DFT (r2SCAN) run on tetragonal Pd2Mg (I4/mmm) finished: plasma frequency ω_p = 6.71 eV, RMS Fermi velocity = 9.34 ×10⁵ m/s, interconnect figure of merit ρλ = 10.2 ×10⁻¹⁶ Ω m², minimum plasma frequency = 6.68 eV, maximum plasma energy ħω_p = 6.73 eV, product of resistivity and electron mean free path along the most favourable axis = 10.2 ×10⁻¹⁶ Ω m²
DFT (r2SCAN) run on tetragonal Cr14MoW (P4/mmm) finished: plasma frequency ω_p = 2.33 eV, RMS Fermi velocity = 4.19 ×10⁵ m/s, interconnect figure of merit ρλ = 41.4 ×10⁻¹⁶ Ω m², minimum plasma frequency = 2.30 eV, maximum plasma energy ħω_p = 2.34 eV, product of resistivity and electron mean free path along the most favourable axis = 40.5 ×10⁻¹⁶ Ω m²
DFT (r2SCAN) run on tetragonal RhFeSrSi2 (I-4m2) finished: plasma frequency ω_p = 2.24 eV, RMS Fermi velocity = 2.98 ×10⁵ m/s, interconnect figure of merit ρλ = 30.4 ×10⁻¹⁶ Ω m², minimum plasma frequency = 1.89 eV, maximum plasma energy ħω_p = 2.40 eV, product of resistivity and electron mean free path along the most favourable axis = 26.7 ×10⁻¹⁶ Ω m²
DFT (r2SCAN) run on tetragonal GaAgMg (I4mm) finished: plasma frequency ω_p = 7.12 eV, RMS Fermi velocity = 11.5 ×10⁵ m/s, interconnect figure of merit ρλ = 12.1 ×10⁻¹⁶ Ω m², minimum plasma frequency = 3.41 eV, maximum plasma energy ħω_p = 8.38 eV, product of resistivity and electron mean free path along the most favourable axis = 8.99 ×10⁻¹⁶ Ω m²
DFT (r2SCAN) run on tetragonal SnSc5Si2 (I4/mcm) finished: plasma frequency ω_p = 1.88 eV, RMS Fermi velocity = 1.71 ×10⁵ m/s, interconnect figure of merit ρλ = 27.2 ×10⁻¹⁶ Ω m², minimum plasma frequency = 1.83 eV, maximum plasma energy ħω_p = 1.91 eV, product of resistivity and electron mean free path along the most favourable axis = 26.5 ×10⁻¹⁶ Ω m²
DFT (r2SCAN) run on Ru2TaGe (I4/mmm) finished: plasma frequency ω_p = 3.19 eV, RMS Fermi velocity = 3.76 ×10⁵ m/s, interconnect figure of merit ρλ = 19.4 ×10⁻¹⁶ Ω m², minimum plasma frequency = 2.34 eV, maximum plasma energy ħω_p = 3.54 eV, product of resistivity and electron mean free path along the most favourable axis = 15.4 ×10⁻¹⁶ Ω m²
DFT (r2SCAN) run on orthorhombic IrY3Si2 (Pnma) finished: plasma frequency ω_p = 1.92 eV, RMS Fermi velocity = 2.56 ×10⁵ m/s, interconnect figure of merit ρλ = 36.5 ×10⁻¹⁶ Ω m², minimum plasma frequency = 1.12 eV, maximum plasma energy ħω_p = 2.91 eV, product of resistivity and electron mean free path along the most favourable axis = 16.5 ×10⁻¹⁶ Ω m²
DFT (r2SCAN) run on orthorhombic Au2Pt2Ba5 (Cmce) finished: plasma frequency ω_p = 1.57 eV, RMS Fermi velocity = 2.73 ×10⁵ m/s, interconnect figure of merit ρλ = 58.7 ×10⁻¹⁶ Ω m², minimum plasma frequency = 1.34 eV, maximum plasma energy ħω_p = 1.69 eV, product of resistivity and electron mean free path along the most favourable axis = 52.3 ×10⁻¹⁶ Ω m²